According to r2SCAN, K2MgZnF6 (Fm-3m) has a mean atomic volume of 13 Å³/atom.
According to r2SCAN, InSn$_3$ (I4/mmm, no. 139) has a mean atomic volume of 27 Å³/atom.
According to PBEsol, Li3ClI2 (Imm2) (-1.5% biaxial strain in the (001) plane) has a strain energy E$_s$ of 0.613 meV per atom and an avg. in-plane stress (+ = tension) of -0.245 GPa.
At the LDA level, Al$_5$NAs$_4$ (Imm2, no. 44) (remark: doubtful: it includes the strain energy of another functional's geometry) shows a ΔE$_f$ of -0.6 eV per atom.
According to r²SCAN+D3(BJ)-ATM, Au$_2$SiS$_3$ (Cmc2$_1$, no. 36) has a m$_h$* (harmonic average over directions) of 0.636 mₑ.
At the r2SCAN level, CdZn6Te7 (R3m) shows a mean atomic volume of 29 Å³/atom.
According to PET-OMAD-S (machine-learned potential), Tl₂NaRhF₆ (Fm-3m, cubic) has a lowest optical phonon frequency at Γ (imaginary shown as negative) of 24.23 1/cm.
At the PBEsol level, Hf$_2$WSb (P4/mmm, no. 123) shows a mean atomic volume of 19 Å³/atom.